First-principles data

When a Si atom (in C4H11NSi; bonded to N and 2 C, and to O of the surface) of the adsorbed product of the step O-SiMe2(NMe2)* + H → O-SiMe(NMe2)(CH2)* + H2 (earlier: SiMe2(NMe2)2 binds at O-H and loses NMe2 as HNMe2) on α-cristobalite SiO2(101) with 4.9 single silanols per nm² (coverage 0.61 per nm²) is calculated with r²SCAN ΔSCF on r²SCAN+rVV10 geometries (remark: not checked against measurements; the product may have lower forms), the XPS chemical shift of Si 2p3/2 relative to silicon bonded to 2 N and 2 C in gaseous BDMADMS is 1.18 eV, the initial-state part of the Si 2p3/2 shift (relative to Si bonded to 2 N and 2 C in gaseous SiMe2(NMe2)2) is 1.58 eV and the final-state (screening) part of the Si 2p3/2 shift (relative to Si bonded to 2 N and 2 C in gaseous SiMe2(NMe2)2) is -0.40 eV.
We ran r²SCAN on HSE06 geometries on a C_i-Au_Si pair in diamond cubic silicon (Q = 0, S = 3/2, point group ~Cs) (remark: a state with opposed spins is lower; the ground state is unsure) and found that its total gold spin population is 0.28 electrons, its total carbon spin population is 0.58 electrons and its total silicon spin population is 2.14 electrons.
We ran ωB97M-V without VV10//ωB97X-D3(BJ) on gaseous Ga(OEt) (name: ethoxogallium) and found that its dipole moment is 1.01 D.
We ran DFT-r2SCAN on interstitial Na in 4H-SiC [P63mc] (in the lowest form on its migration path) (remark: not checked against measurements) and found that its lowest principal elastic dipole moment at charge +1 and EF = Ev (positive sign: defect expands the lattice) is 10.0 eV, its intermediate principal value of the force dipole tensor (elastic dipole, positive for dilation of the crystal) in the +1 charge state, EF at the valence band top is 19.3 eV and its highest principal component of the elastic dipole tensor, P_max (charge state +1, Fermi level at the valence band maximum, positive for expansion of the host) is 19.3 eV.
When the reaction RhCl(CO)2* + Si* → Rh(CO)2* + SiCl* on the Rh(211) surface is calculated with harmonic transition-state theory on rev-vdW-DF2 (remark: this method missed its lab check on barriers; the barrier may be too low, as DFT didn't follow the whole path; a much lower path may exist), the log10 k_fwd (s⁻¹ per site, unit coverages) at 200 °C is -4.0, the log10 k_fwd (s⁻¹ per site, unit coverages) at 300 °C is -1.1, the log10 k_fwd (s⁻¹ per site, unit coverages) at 400 °C is 0.9 and the log10 of the reverse rate coefficient in s⁻¹ per surface site at 300 °C, for unit coverages of the reacting species is -2.0.
When an S atom (bonded to C, and to Ir of the surface) of intact adsorbed COS on (111) surface of iridium with 25% of its fcc hollows occupied by oxygen in a 2×2 superstructure (adsorbate coverage of 0.98 per nm²) is calculated with r²SCAN+rVV10 (remark: at best metastable, as a reacted form is lower), the length of the S–C bond is 1.77 Å, the S–Ir(surf) bond length is 2.29 Å and the height z (z = 0 at the top heavy atom of the adsorbate-free surface) is 1.1 Å.
We ran binary-encounter-Bethe (BEB) theory on Hartree-Fock orbitals with an ωB97M-V threshold on gaseous CFClBr2 (name: dibromochlorofluoromethane) (remark: not checked against measurements) and found that its σ_ion (total, electron impact, 12 eV) is 0.199 Å², its σ_ion (total, electron impact, 15 eV) is 1.70 Å², its σ_ion (total, electron impact, 20 eV) is 4.55 Å², its σ_ion (total, electron impact, 30 eV) is 8.51 Å², its σ_ion (total, electron impact, 50 eV) is 11.8 Å² and its σ_ion (total, electron impact, 70 eV) is 12.5 Å².
When the gas-phase reaction TeCl2 + H2O → TeCl(OH) + HCl is calculated with ωB97M(2)//PBE0-D3(BJ) (remark: not checked against measurements), the ΔH_rxn at 298 K is 40.6 kJ/mol.
We ran ωB97M-V/SMD//B3LYP-D4 on the aqueous reaction of H2SO4 with Si(NHSiH3)2F–NHSiH3 (a molecular model of silicon nitride) to cleave the Si–N linkage (microsolvated by 3 additional H2O, c(preassociated etchant) = 1 mol/L, associative path) (remark: this method missed its lab check; another path, with a much lower barrier, may be taken instead; ωB97M-V's Si-N barriers are far below those from measured etch rates) and found that its gas-phase electronic component of the free-energy barrier at 25 °C is -149.6 kJ/mol, its implicit-solvent correction to the activation free energy at 25 °C is 100.9 kJ/mol, its zero-point vibrational energy (ZPVE) contribution to the Gibbs energy of activation at 25 °C is 12.3 kJ/mol, its finite-temperature enthalpy correction to the Gibbs free energy barrier (without ZPVE) at 25 °C is 0.7 kJ/mol and its entropic barrier −TΔS‡ at 25 °C is 56.9 kJ/mol.
When tricarbonyl(trimethylenemethane)ruthenium adsorbed on a full inhibitor layer of 3-hexyne (bound by hexyne + H* → C6H11*; 2.7 per nm²), less one molecule per cell, on amorphous TiO2 with 4.1 OH per nm² (1.46 nm² cell) is calculated with r²SCAN+rVV10 (remark: not checked against measurements; one patch of a glass that a learned potential made), the molecular ΔE_ads (negative for binding) is -0.72 eV.
When Mg on Al's site in B2 RuAl [Pm-3m] is calculated with DFT-PBEsol (remark: not checked against measurements), the relaxation volume ΔV_rel is 2.9 Å^3, the strain derivative of the formation energy under tensile biaxial strain in the (001) plane is -41 meV/% and the dE_f/dε (uniaxial stress ∥ [100], tensile ε > 0) is -14 meV/%.
We ran r²SCAN+rVV10 on a single Co adatom on Ru(0001) with Ni in a quarter of its top layer (remark: not checked against measurements; the added element's arrangement is assumed) and found that its hopping diffusion barrier E_hop along the lowest-barrier direction is 0.228 eV.
When an isolated pair of neutral Y and Zr atoms (lowest electronic state found, the interaction energy over the bare nuclei's repulsion) is calculated with scalar-relativistic r²SCAN (remark: not checked against measurements), the V(r)/[Z₁Z₂e²/(4πε₀r)] at a separation of 0.7 Å is 0.0241, the V(r)/[Z₁Z₂e²/(4πε₀r)] at a separation of 0.8 Å is 0.0173, the V(r)/[Z₁Z₂e²/(4πε₀r)] at a separation of 0.9 Å is 0.0125 and the V(r)/[Z₁Z₂e²/(4πε₀r)] at a separation of 1 Å is 0.00895.
We ran transition-state theory on rev-vdW-DF2//r²SCAN+rVV10 on the reaction Mo(CO)6 → Mo(CO)5* + CO on (0001) surface of β-Si3N4 with 6.0 OH and 6.0 NH groups per square nanometre (lateral cell area 1.50 nm², under 10 Pa of gas) (remark: this method missed its lab check on sticking probabilities; the slab has a lower form) and found that its Arrhenius activation energy Ea with the adsorbed state as initial state, T = 250 °C is 1.49 eV, its log10[k(250 °C)/s⁻¹] for the adsorbed precursor state reacting is -1.1, its log10 of the rate constant of the reverse reaction in s⁻¹ at 250 °C is 8.8 and its lg of the reactive collision probability at the surface at 250 °C is -14.6.
When an isolated neutral Na–Hg atom pair (lowest potential curve found, separated-atom asymptote set to zero) is calculated with scalar-relativistic r²SCAN (remark: not checked against measurements), the pair potential V(r) at r = 1.2 Å is 49.74 eV, the pair potential V(r) at r = 1.3 Å is 33.14 eV, the pair potential V(r) at r = 1.4 Å is 22.37 eV, the pair potential V(r) at r = 1.5 Å is 15.30 eV, the pair potential V(r) at r = 1.6 Å is 10.59 eV and the pair potential V(r) at r = 1.8 Å is 5.182 eV.
We ran r²SCAN+rVV10 on a top Zr atom (originally bonded to 6 F) carrying 1 hfac (the surface has 1 F fewer) on β-ZrF4(100) surface (surface area of 1.54 nm² per cell) and found that its Bader charge of the Zr atom is 2.87 e, its net Bader charge of all ligands is -0.60 e, its outward movement of the Zr atom is 0.01 Å, its shortest bond length between the Zr atom and the surface is 2.04 Å and its number of unbroken bonds between the Zr atom and the surface is 5.
When AlH2(dmap) adsorbed on Al/Ni-terminated NiAl(110) (dmap: 1-dimethylamino-2-propoxide) is calculated with optB88-vdW//rev-vdW-DF2 (remark: the same calculation in rev-vdW-DF2 missed its lab check on binding energies), the harmonic free energy of adsorption at 10 Pa and 200 °C is -0.77 eV, the harmonic free energy of adsorption at 10 Pa and 300 °C is -0.48 eV and the harmonic free energy of adsorption at 10 Pa and 400 °C is -0.21 eV.
We ran DFT-r2SCAN on copper substituting for boron in BN (boron nitride) [F-43m, #216] (charge -2, atom: N with 3 B at 1.48 Å and 1 Cu at 1.83 Å, 1.8 Å from the defect) and found that its N Bader charge q (ground state) is -2.20 e and its shift in the QTAIM atomic charge of N from its value in the defect-free crystal is 0.03 e.
When a Zn atom (neighbours O at 1.85, 1.95 and 2.01 Å; nearest metal Zn at 3.03 Å; 3.72 Å from the defect) at an O vacancy holding one H (charge 0; as H on metal; the missing O was bonded to 3 In and 1 Zn; nearest metals In at 2.0 Å, In at 2.1 Å, Zn at 2.4 Å, Zn at 3.2 Å and Zn at 3.2 Å) in a-In–Ga–Zn–O with cation ratio In:Ga:Zn = 2:1:3 is calculated with DFT-r2SCAN (remark: not checked against measurements; a learned potential made the glass; it may ionize in a larger cell; the isotropic part lacks core polarization; this form is never the stable one in HSE06), the isotropic ⁶⁷Zn hyperfine coupling constant is 132 MHz, the ⁶⁷Zn hyperfine coupling Axx (smallest-magnitude principal value) is 123 MHz, the ⁶⁷Zn HFC tensor principal value of intermediate magnitude is 128 MHz and the largest-magnitude ⁶⁷Zn A-tensor principal component is 145 MHz.
When a polar o-phase (Pca21) Hf0.5Zr0.5O2 (001) layer between two grounded Si-terminated CoSi2 (001) contacts (monodomain ordered-alloy film 12 cation layers thick, fluorite-type CoSi2 strained into registry with it, atomically sharp interfaces, cubic fluorite taken as zero polarization) is calculated with RPBE on r²SCAN+rVV10 geometries (remark: the same calculation in r2SCAN+rVV10 missed its lab check; the electrode is strained by up to 5.1%; includes any change in the interface's bonding), the electron barrier change ΔΦn upon polarization switching (away from the electrode minus toward it) is 0.02 eV.
When an O atom (bonded to 3 Ga at 1.88 to 1.89 Å) in a-In–Ga–Zn–O with cation ratio In:Ga:Zn = 1:2:1 (quenched structure 2, no defects) is calculated with HSE06 on r²SCAN geometries (remark: such values missed their lab check; a learned potential made the glass), the ¹⁷O quadrupole coupling constant (C_Q) is 6.02 MHz.
When the Zn_Ga defect in InGaZnO4 (IGZO) [P2/m] (cation-ordered cell, minimum-energy defect configuration for every charge state) is calculated with DFT-HSE06 (remark: the supercell may bias an open shell's anisotropy; not checked against measurements), the change in defect formation energy at -1.5% volumetric strain under hydrostatic deformation, charge state 0 is 60 meV, the change in defect formation energy at +1.5% volumetric strain under hydrostatic deformation, charge state 0 is -61 meV, the formation energy at -2% (001) biaxial strain relative to the unstrained crystal, q = 0 is 105 meV, the formation energy at +2% (001) biaxial strain relative to the unstrained crystal, q = 0 is -70 meV, the formation energy relative to the unstrained crystal at -1% strain under [100] uniaxial stress, defect charge 0 is 15 meV and the formation energy relative to the unstrained crystal at +1% strain under [100] uniaxial stress, defect charge 0 is -16 meV.
We ran DFT-r2SCAN on P substituting for Sc at the coincidence interface of Al3Sc(111) with Ti-terminated TiN(111) (one solute atom per 0.87 nm², matched at 1:4 surface cells, rotated by 0°, TiN strained by -3.4% and -3.4%) (remark: not checked against measurements; an idealized interface, with no sites tried inside the TiN) and found that its energy of the solute at its most stable segregation site minus that on a substitutional site in bulk Al3Sc is -2.00 eV.
We ran r²SCAN+rVV10 on the reaction N-AlMe(OiPr)* + N → N-Al(OiPr)(CH2)* + NH (hydrogen abstraction by a radical; following N-H* + AlMe2(OiPr) → N-AlMe(OiPr)* + CH4; the grafted Al is bonded to one N and one NH2 of the surface) on NH2/H-terminated AlN(10-10) (one NH2 per surface Al, one H per surface N) (in-plane supercell area of 0.93 nm²) and found that its ZPE correction to the activation energy relative to the adsorbed state is -0.17 eV, its vibrational zero-point contribution to the saddle-point energy relative to the reactants at infinite separation is -0.15 eV and its ΔZPE (separated reactants → separated products) is -0.15 eV.